DFT results

According to r2SCAN meta-GGA, SrSnV2O8 (P-3m1) has a 2p orbital population per O atom (occupied states) of 4.9 and a mean energy of the filled oxygen 2p states measured from the valence band edge of -1.96 eV.
According to r2SCAN meta-GGA, Li6Ce2UN6 (P-31m) has a 5f orbital population per U atom (occupied states) of 2.7, a band center ε_5f − E_F of occupied U states of -1.86 eV, a 2p orbital population per N atom (occupied states) of 4.1 and a band center ε_2p − E_F of occupied N states of -3.07 eV.